At the PBEsol on HSE06 geometries level, the Ti_{Al}-Ca_{Al} complex in AlN (charge -1, spin 1/2, about Cs symmetry, nucleus: N with 3 Al at 1.86 to 1.87 Å and 1 Ti at 2.05 Å, 2.05 Å from the atom with the most spin) (remark: the sign means little, as η is near 1) shows a quadrupole coupling eQVzz/h of ¹⁴N of 0.32 MHz.